Task: estimate the rev-vdW-DF2 result for the band of the wag of CH2 bonded to C and N (mixed with the umbrella of CH3 bonded to C; 2 modes per cell) at the reacting site before the step O-SiH2(NEt2)* + H2O → O-SiH2(OH)* + HNEt2 (earlier: SiH2(NEt2)2 binds at O-H and loses NEt2 as HNEt2) on amorphous InGaZnO₄ surface carrying 6.9 × 10¹⁴ OH/cm² (cell area 1.2 nm²) (remark: not checked against measurements; one small patch, and a learned potential made the glass).
Answer: IR intensity per cell with the field normal to the surface 6.7 km/mol

Task: estimate the r2SCAN+rVV10 result for the band of the antisymmetric Si-N stretch of N bonded to two C and Si (mixed with the symmetric N-C stretch of CH3 bonded to N; one mode per cell) at the reacting site after the step N-H* + SiMe2(NMe2)2 → N-SiMe(NMe2)2* + CH4 on β-phase Si₃N₄ (0001) surface with areal densities of 6.0 NH₂/nm² and 6.0 NH/nm² (cell area 1.5 nm²) (remark: not checked against measurements; the product may have lower forms).
Answer: IR intensity per cell with the field normal to the surface 0.4 km/mol

Task: estimate the rev-vdW-DF2 result for the band of the bend of OH bonded to Hf (mixed with the torsion of OH bonded to Si; one mode per cell) at the reacting site after the step O-HfCl3* + H2O → O-HfCl2(OH)* + HCl (earlier: HfCl4 binds at O-H and loses Cl as HCl) on α-cristobalite SiO2(101) with 4.9 single silanols per nm² (1.6 nm² cell) (remark: not checked against measurements; the product may have lower forms; less sure, as it couples to atoms that were held).
Answer: IR intensity per cell with the field normal to the surface 21 km/mol

Task: estimate the r2SCAN+rVV10 result for the band of the bend of CH bonded to two C and Ru (the 5th highest in wavenumber of 5 such; one mode per cell) at the reacting site after the step Si-H* + Ru(EtCp)(dmpd) → Si-Ru(EtCp)* + Hdmpd (dmpd = 2,4-dimethylpentadienyl) on Si(100)-(2×1)-H phase with all dimers doubly occupied as H–Si–Si–H (cell area 1.2 nm²) (remark: not checked against measurements; the product may have lower forms).
Answer: IR intensity per cell with the field normal to the surface 7.5 km/mol

Q: What does r2SCAN+rVV10 give for the band of the Mo-Cl stretch of Cl bonded to Mo (one mode per cell) at the reacting site after the step O-H* + MoO2Cl2 → O-MoO2Cl* + HCl on hydroxylated (001) surface of monoclinic HfO₂ with 7.6 bridging OH groups per nm² (cell area 1.1 nm²) (remark: not checked against measurements; the product may have lower forms; less sure, as it couples to atoms that were held)?
A: The IR intensity per cell with the field normal to the surface is 7.3 km/mol.

Task: estimate the r2SCAN+rVV10 result for the band of the symmetric Si-C stretch of CH3 bonded to Mo and Si (one mode per cell) at the reacting site before the step Cl* + SiMe3* → SiMe3Cl (earlier: SiMe3Cl dissociates at its bond to Cl) on bare Mo(110) (1.1 nm² cell) (remark: not checked against measurements).
Answer: IR intensity per cell with the field normal to the surface 3.2 km/mol